Computed values

ZrO2:Y,F (antipolar Pbca, Y = 12.5% of cations, F = 6.25% of anions) (zero stress, one Zr28Y4O60F4 special quasirandom structure (SQS)) was studied in r²SCAN+rVV10, where its Y effective coordination number equals 6.9, its mean bond length at Y sites equals 2.269 Å, its Zr effective coordination number equals 6.8, its mean bond length at Zr sites equals 2.148 Å, its O effective coordination number equals 3.4 and its mean bond length at O sites equals 2.153 Å.
A chromium-for-aluminum substitution in rhombohedral aluminum fluoride (under the most favourable growth conditions for the dopant, Δμ_Cr = 0 eV and Δμ_Al = -3.01 eV relative to the elemental phases) was studied in r²SCAN with HSE06 band edges (remark: not checked against measurements), where its ΔEf(q = +1) with the Fermi energy at the VBM equals -2.48 eV, its ΔEf(q = 0) with the Fermi energy at the VBM equals 0.16 eV, its ΔEf(q = -1) with the Fermi energy at the VBM equals 8.54 eV and its formation energy with the Fermi level at midgap equals 0.16 eV.
CH2CHCH* dissociation to CHCHCH* + H* on the HfN(100) surface exposing both Hf and N was studied in harmonic transition-state theory on optB88-vdW//rev-vdW-DF2 (remark: the same calculation in rev-vdW-DF2 missed its lab check on barriers; the program warned about an electronic state), where its log10 of the forward rate coefficient in s⁻¹ at 200 °C equals 3.7, its log10 of the forward rate coefficient in s⁻¹ at 300 °C equals 5.3, its log10 of the forward rate coefficient in s⁻¹ at 400 °C equals 6.4 and its base-10 logarithm of the per-site reverse rate constant in s⁻¹ at 300 °C and unit coverages equals 5.6.
silicon oxidation by aqueous Br2 in the cluster approximation (Si-Si bond of Si(SiH3)2(OH)-SiH3) (3 additional explicit water molecules, 1 M etchant, single-step oxidation) was studied in r²SCAN-D4/SMD//B3LYP-D4 (remark: this method missed its lab check; a structure keeps a stray imaginary mode), where its ΔG of the reactant complex vs. separated reactants (25 °C) equals 18.1 kJ/mol.
an unsupported (100) nanosheet comprising 8 cationic layers of t-HfO2 (P42/nmc) (top and bottom surfaces each with 1 NH3 added per 37 Å², Miller indices of the 3.6 × 3.6 × 5.2 Å cell) was studied in PBEsol on r²SCAN+rVV10 geometries (remark: not checked against measurements; it may have no barrier to the lower form; only metastable), where its surface energy per unit area (mean of both faces, relative to the crystal and free NH3 at 0 K) equals 0.93 J m-2 and its energy with respect to the bulk monoclinic (P21/c) phase and isolated NH3 at 0 K equals 400.2 meV per cation.
Within r²SCAN+rVV10, Pbca ZrO2 doped with 3.12% Ca on the cation sublattice, with 1.56% charge-compensating plus 1.56% uncompensated vacancies on the O sublattice (zero stress, one Zr31CaO62 special quasirandom structure (SQS)) is found to have a Ca effective coordination number of 6.0, a mean bond length at Ca sites of 2.304 Å, a Zr effective coordination number of 6.6, a mean bond length at Zr sites of 2.145 Å, an O effective coordination number of 3.4 and a mean bond length at O sites of 2.146 Å.
the gas-phase dissociation ZnHF⁺ → ZnH⁺ + F was studied in ωB97M-V//ωB97X-D3(BJ) (remark: not checked against measurements), where its 0 K dissociation energy equals 1.04 eV.
O_i in a TaN(001)/a-Al2O3/TaN(001) stack with 4.8 extra O atoms/nm² (at interface 2, 8.8 Å from the electrode's outer plane, in amorphous Al2O3, 8.0×10¹³ per cm²) was studied in r2SCAN (remark: one site in one model), where its defect charge state in electronic equilibrium with the electrode equals -2 e, its number of electrons the electrode gains from the defect, from Bader analysis equals -0.76, its Bader charge on O equals -1.74 e and its shortest bond length of the O atom, to Al equals 1.82 Å.
Within RPBE//rev-vdW-DF2, an adlayer of acac on Ni/Si-terminated NiSi(111) (1.16 nm² cell, acac: acetylacetonate) (remark: not checked against measurements; a wider cell binds a lone adsorbate more strongly) is found to have a Ē_f per adsorbate (θ = 0.9 nm⁻², zero of energy: CH4(g), H2O(g), H2(g)) of 5.45 eV.
the gas-phase reaction NbCl5(OMe2) → NbCl5 + Me2O was studied in a collision-limit estimate on ωB97M-V//PBE0-D3(BJ) (remark: not checked against measurements), where its log10 of the upper limit to the high-pressure-limit rate constant (s⁻¹) at 200 °C equals 9.5, its log10 of the upper limit to the high-pressure-limit rate constant (s⁻¹) at 300 °C equals 10.9 and its log10 of the upper limit to the high-pressure-limit rate constant (s⁻¹) at 400 °C equals 11.9.
Within rev-vdW-DF2//r²SCAN+rVV10, the etch step *MoO2F + *F → MoO2F2(g) (the Mo is an adatom, and takes F from the terrace) on Mo(110) with 8.0×10¹⁴ cm⁻² F adsorbed on the terrace (1.12 nm^2 surface supercell) (remark: not checked against measurements) is found to have an overall reaction energy to the desorbed products of 3.37 eV, a ΔEr for forming the adsorbed products, before they desorb of 0.53 eV, an E_des(product) of 2.85 eV, a reaction energy to the adsorbed product in its lowest form found of 0.17 eV and a desorption energy of the gas-phase product from its most stable adsorbed configuration found of 3.20 eV.
Within r2SCAN, B-doped wurtzite AlN with B on 8.33% of cation sites ((0001) film with εxx = εyy = -2% in the film plane, one Al44B4N48 SQS supercell, all dipoles reversed together via the layered hexagonal structure) is found to have a Ps along c (ΔP/2) of 147.9 μC/cm2.
Within r2SCAN, an O atom (bonded to 1 In and 3 Zn; to 4 Zn without the defect; 2.29 Å from the defect) at an O vacancy (charge 0; the missing O was bonded to 1 In and 3 Zn; nearest metals Zn at 1.8 Å, Zn at 1.8 Å, Zn at 1.8 Å, In at 2.2 Å and Zn at 3.1 Å) in amorphous indium-zinc oxide (1:3 In:Zn) (remark: not checked against measurements; a learned potential made the glass; includes a lasting rearrangement of the glass; with the core hole its sign may differ) is found to have an initial-state chemical shift of the O 1s binding energy from its mean in the defect-free film of -0.03 eV and an initial-state O 1s core-level binding energy shift relative to the same atom in the defect-free structure of 0.33 eV.
Within LDA, rocksalt-structured AlN with substitutional Yb at a cation fraction of 8.33% (zero stress, one Al44Yb4N48 special quasirandom structure (SQS)) (remark: the same calculation in r2SCAN+rVV10 missed its lab check) is found to have a relative energy (wurtzite phase = 0) of 208.3 meV per formula unit.
Within r2SCAN, a hydroxyl's O at an O vacancy holding two H (charge +2) in amorphous oxide with a metal composition of In:Ga:Zn = 1:3:6 (remark: such values missed their lab check; a learned potential made the glass; some sites aren't minima in HSE06; some sites include a lasting rearrangement of the glass) is found to have a 4-site mean of the magnitude of C_Q = eQV_zz/h for O-17 of 6.07 MHz, a lower end of the range of ¹⁷O C_Q magnitudes across 4 sites of 4.34 MHz, a largest absolute ¹⁷O quadrupole coupling constant C_Q among 4 sites of 7.38 MHz and a variability (1 SD) in the magnitude of the ¹⁷O QCC (C_Q) across 4 sites of 1.39 MHz.
Within PBEsol on rescaled r²SCAN geometries, one O atom captured by the Co monovacancy in cubic CoSi (cobalt monosilicide) (space group No. 198) (O with 2 Si and 1 Co neighbors, including Co vacancy formation, chemical potentials from gaseous O2 for O and the pure element for Co) (remark: not checked against measurements) is found to have a solution energy E_sol excluding zero-point energy of 1.05 eV and a ZPE-corrected solution energy (ZPE from r2SCAN) of 1.10 eV.
C15 Mo2Hf ((001) surface orientation, [110] transport direction, no grain boundaries, purely diffuse surface scattering) was studied in r²SCAN + a Boltzmann size-effect model (remark: not checked against measurements; its bulk resistivity comes from a calculation that missed its lab check), where its resistivity at 295 K for a film thickness of 5 nm equals 22.9 μΩ·cm, its resistivity at 295 K for a film thickness of 10 nm equals 17.9 μΩ·cm and its resistivity at 295 K for a film thickness of 20 nm equals 14.9 μΩ·cm.
Within r2SCAN, an In atom (neighbours O at 2.11, 2.12, 2.13, 2.16 and 2.21 Å; nearest metal Zn at 3.06 Å; 3.95 Å from the defect) at an O vacancy (charge +1; the missing O was bonded to 1 In and 2 Zn; nearest metals Zn at 1.7 Å, Zn at 2.2 Å, In at 2.2 Å, Zn at 2.8 Å and In at 3.2 Å) in amorphous In-Ga-Zn oxide (In:Ga:Zn = 1:1:2) (remark: a learned potential made the glass; it may ionize in a larger cell; this form is never the stable one in HSE06) is found to have a s-like net spin within the atom's PAW radius of 0.004 electrons, a p-orbital spin population in the atom's PAW sphere of 0.000 electrons and a spin-up minus spin-down d occupation in the atom's PAW sphere of 0.001 electrons.
Within PBEsol on HSE06 geometries, Ge on Si's site next to interstitial Si in diamond cubic Si (space group Fd-3m) (charge -1, spin 1/2, about Cs symmetry, nucleus: Si with 3 Si at 2.29 to 2.47 Å and 1 Ge at 2.50 Å, part of the defect, 2.5 Å from the atom with the most spin) (remark: probably depends on the cell's size; sensitive to the k-mesh) is found to have a Voronoi spin population of the atom of 0.088 electrons.
A Ga atom (neighbours O at 1.81, 1.85, 1.90 and 2.00 Å; nearest metal Ga at 2.98 Å; 2.03 Å from the defect) at an O vacancy (charge +1; the missing O was bonded to 1 In and 2 Ga; nearest metals Ga at 1.8 Å, Ga at 2.0 Å, In at 2.1 Å, Ga at 3.6 Å and Ga at 3.6 Å) in amorphous indium-gallium oxide (1:5 In:Ga) was studied in LAK on r²SCAN geometries (remark: a learned potential made the glass; this form is never the stable one in HSE06), where its s-like net spin within the atom's PAW radius equals 0.002 electrons, its p-orbital spin population in the atom's PAW sphere equals 0.005 electrons and its spin-up minus spin-down d occupation in the atom's PAW sphere equals 0.005 electrons.
Within rev-vdW-DF2//r²SCAN+rVV10, 1,3-dimethylimidazol-2-ylidene adsorbed on bare α-MoO3(010) (coverage 0.77 per nm², intact) (remark: its spin isn't that in which it was relaxed; the program warned about an electronic state) is found to have an adsorbate binding energy Eb (more negative = stronger binding) of -2.41 eV.
Within B3LYP-D4/C-PCM with no outer waters, aqueous [Mn(C3H4N2)(OH)(H2O)4]⁺ (distorted octahedral, sextet, ligand bound by 1 ring N, protonated at ring N; ligand, in any protonation state: imidazole) is found to have a bond distance between the manganese centre and the N donor in the ligand ring of 2.171 Å, a Mn–OH bond length of 2.046 Å, a shortest Mn–OH2 bond length of 2.237 Å and a Mn–H2O bond length (max) of 2.561 Å.
Within HSE06, a carbon monovacancy in 4H-silicon carbide (4H polytype, charge +1, spin 1/2, on the quasi-cubic site of C, about Cs symmetry, nucleus: Si with 3 C at 1.85 to 1.90 Å, with the most spin) (remark: the isotropic part lacks core polarization) is found to have an isotropic ²⁹Si hyperfine parameter A_iso of -150 MHz and an axial spin-dipolar term b of the ²⁹Si A-tensor (A∥ = a_iso + 2b) of -21.2 MHz.
Within transition-state theory on rev-vdW-DF2 on r²SCAN+rVV10 geometries, one Xe atom on free-standing monolayer h-BN with a ten-atom hole (two fused rings) whose 8 rim atoms each carry one H (the relaxed defect's two sides differ, and one is called the upper) (remark: not checked against measurements; rough, by a factor of ten or more; no tunnelling) is found to have a decadic logarithm of the sheet penetration rate (s⁻¹ per opening, from free gas at 1 bar, 25 °C) of -2.1 and a decadic logarithm of the sheet penetration rate (s⁻¹ per opening, from free gas at 1 bar, 400 °C) of 2.5.
tetragonal pentamolybdenum trisilicide (space group No. 140) (no grain boundaries, completely diffuse surface scattering, orientation average) was studied in r²SCAN + SOC + a Boltzmann size-effect model (remark: not checked against measurements; its bulk resistivity comes from a calculation that missed its lab check), where its 295 K resistivity of a square nanowire, 5 nm × 5 nm cross-section equals 75.8 μΩ·cm, its 295 K resistivity of a square nanowire, 10 nm × 10 nm cross-section equals 59.3 μΩ·cm, its 295 K resistivity of a square nanowire, 20 nm × 20 nm cross-section equals 51.3 μΩ·cm and its 295 K resistivity of a square nanowire, 50 nm × 50 nm cross-section equals 46.9 μΩ·cm.
The band of the bend of CH bonded to three C (mixed with the motion of the slab's own bonds; 8 modes per cell) at the reacting site after the step C-H* + MoO2Cl2 → C-MoO2Cl* + HCl on (111)-oriented diamond with hydrogen termination (one H per topmost C) (supercell cross-section 0.9 nm²) was studied in r²SCAN+rVV10 (remark: the product may have lower forms), where its ν̃_harm of the band's lowest-wavenumber component equals 1250 cm-1 and its harmonic vibrational frequency of the band's highest mode equals 1316 cm-1.
Within ωB97M-V without VV10//ωB97X-D3(BJ), gaseous TaCl4(OtBu) (name: (tert-butoxo)tetrachlorotantalum) (remark: not checked against measurements) is found to have a mean static electronic polarizability volume α′ of 23.1 Å³.
Within ωB97X-V, the transition state for gas-phase ligand exchange between MoF6 and TiCl4 to give MoClF5 and TiCl3F (step 1 of 2 on the singlet surface) is found to have a Mo–F separation for the bond that undergoes scission in the reaction of 1.95 Å, a Mayer bond order (MBO) of the Mo–F bond cleaved during the reaction of 0.59, a Ti–Cl separation for the bond that undergoes scission in the reaction of 2.29 Å, a Mayer bond order (MBO) of the Ti–Cl bond cleaved during the reaction of 0.82, a distance between the Mo and Cl atoms that become bonded in the reaction of 2.85 Å and a bond order (Mayer) of the Mo–Cl bond formed on going from reactants to products of 0.47.
polar orthorhombic (Pca21) ZrO2 (clamped to the polar phase's (111) plane at 0% biaxial strain, in its own lowest orientation) was studied in LDA (remark: not checked against measurements), where its energy referenced to the polar Pca21 film equals 0.0 meV per formula unit.
Within r²SCAN-D4//ωB97X-D3(BJ), the gas-phase ion-pair formation e⁻ + Ru(C6H6)(C4H6) → Ru(C6H6)⁻ + 1,3-C4H6⁺ + e⁻ (ligand: butadiene) (remark: not checked against measurements) is found to have a thermochemical threshold Eth(0 K) of 11.61 eV.
An ordered monolayer of the silanetriol C18H40O3Si (O-H* + R-Si(OH)3 → O-Si(OH)2R* + H2O, R = octadecyl) on β-Si3N4(0001) terminated with 6.0 OH nm⁻² and 6.0 NH nm⁻² was studied in rev-vdW-DF2 (remark: not checked against measurements; the silanes aren't cross-linked; a small difference, which magnifies errors), where its ΔE_rxn per additional molecule for a coverage change from 2.00 to 4.00 nm⁻² (exothermic if negative) equals -1.5 eV.
Within ωB97X-D3(BJ), SiCl(CH3)3 + SiCl2 → CH3Si(CH3)2SiCl3 (insertion, gas phase) is found to have a length of the reacting Si–Cl bond in the first reactant of 2.08 Å, a MBO(Si–Cl) for the reacting bond in the first reactant of 1.09 and a q(Si) (Hirshfeld, reactant 1) of 0.39 e.